Simulation summary

Calculations on AgCl<sub>6</sub>FrGaK (space group F-43m) with TM yield an energy at which optical absorption first reaches 10 per micrometre of 3.203 eV, a reflectivity R(λ = 589 nm) of 13.35 %, a n(589 nm) of 2.148, an extinction coefficient κ (λ = 589 nm) of 0.073, a n(193 nm) of 2.131 and an extinction coefficient κ (λ = 193 nm) of 0.549.